Calculated properties

PBE gives SnPuAsP (space group #129) a largest atomic magnetic moment of 4.69 μ_B, a spontaneous magnetization of 0.60 T, a magnitude of the spin polarisation P at the Fermi energy of 91 % and a lowest energy among non-FM spin configurations, referenced to FM of 32 meV per magnetic atom. r2SCAN+rVV10 gives HgPdS2 (space group C2/m) a density of 7.37 g/cm3, an energy above the convex hull of competing phases of 27 meV/atom and an energy of cohesion of 3.16 eV/atom. Measurements on PbF4 (I4/mmm) find a formation enthalpy of -225 kcal/mol, or -1.95 eV/atom (298 K). r2SCAN+rVV10 predicts that PbF₄ (space group #88) has an E_f of -2.10 eV/atom. r2SCAN gives LiGeN₂ (space group #33) a density of 3.84 g/cm3, an energy above the convex hull of competing phases of 382 meV/atom, an energy of cohesion of 3.84 eV/atom and a D(E_F) of 0.02 per eV per atom.